Computed values

Ag5Te6 in C2/m, no. 12 by r²SCAN+rVV10 -> calculated fundamental gap including spin–orbit effects 0.00 eV
Pb2V2O7 in P21/c by r2SCAN -> occupation n_2p per O atom 4.8, occupied O 2p band center relative to the valence band maximum -2.29 eV
VCrIr3 in P-1 by r2SCAN -> density of states at the Fermi level with spin-orbit coupling 0.69 per eV per atom, E_coh (SOC) 5.81 eV per atom
Rb3SnBiSb2 in Cm, no. 8 by r²SCAN+rVV10 -> mean atoms-in-molecules (AIM) basin volume for Rb 32.6 Å³, mean atoms-in-molecules (AIM) basin volume for Sn 39.6 Å³, mean atoms-in-molecules (AIM) basin volume for Bi 56.2 Å³, mean atoms-in-molecules (AIM) basin volume for Sb 47.5 Å³
Sr3Ti2VO9 in C2/m, no. 12 by r²SCAN+U -> compression modulus 182 GPa
CrRu5Ga4 in P4/mmm by r2SCAN -> fractional change in magnetic moment per fractional change in volume 3.49, hydrostatic bulk modulus 226 GPa
PdAu2Sb4 in C2/m, no. 12 by r2SCAN -> nearest-neighbour bond length d(Au–Sb) 2.71 Å, nearest-neighbour bond length d(Pd–Sb) 2.76 Å
C9H9NO4 in P-1 by r²SCAN+rVV10 -> occupation n_2p per C atom 2.7, occupied C 2p band center relative to the valence band maximum -4.63 eV, occupation n_1s per H atom 0.6, occupied H 1s band center relative to the valence band maximum -5.32 eV, occupation n_2p per O atom 4.5, occupied O 2p band center relative to the valence band maximum -3.99 eV
La2Ni15Au2 in R-3m, no. 166 by r2SCAN -> bare plasma frequency ω_pl 2.73 eV, root-mean-square Fermi velocity 1.72 ×10⁵ m/s, ρλ 16.4 ×10⁻¹⁶ Ω m², min. plasma freq. 2.58 eV, ω_p,max 2.80 eV, electrical resistivity times electron mean free path (ρ·λ) for transport along the best axis 16.3 ×10⁻¹⁶ Ω m²
Fe2OBr2 in Fddd, no. 70 by HSE06 -> calculated minimum direct band gap 3.21 eV
AgCuCdSiSe4 in I-4, no. 82 by r²SCAN with spin–orbit coupling -> SOC-induced split-off energy of the valence band 0.11 eV, valence-band spin splitting Δ_v 0.00 meV, spin-splitting energy ΔE (CB) 0.00 meV, conduction-band spin-splitting coefficient α 0.12 eV Å
barium cuprate (BaCuO2) in Cmcm, no. 63 by r2SCAN -> max. atomic-sphere spin moment m_s 0.57 μB, relative energy of the lowest-lying non-altermagnetic spin structure (lowest altermagnet taken as zero) -20 meV per magnetic atom
SrPd2SbAs in P4/nmm, no. 129 by r2SCAN -> elastic constant C11 126 GPa, elastic constant C12 63.5 GPa, elastic constant C13 72.9 GPa, elastic constant C33 136 GPa, elastic constant C66 21.3 GPa
NbRuPd2 in P4/mmm, no. 123 by r2SCAN -> reflectivity at 450 nm 64 %, reflectivity at 550 nm 65 %, reflectivity at 633 nm 66 %, reflectivity at 650 nm 66 %
Ba2GeSb2 in C2/m, no. 12 by r²SCAN+rVV10 -> reflectivity at 450 nm 42 %, reflectivity at 550 nm 43 %, reflectivity at 633 nm 43 %, reflectivity at 650 nm 44 %
CsBrF2 in Pnma, no. 62 by r²SCAN shifted to the HSE06 gap -> a-axis refractive index at 589 nm 1.67, refractive index at 589 nm for light polarized along b 1.49, refractive index n_c at 589 nm 1.63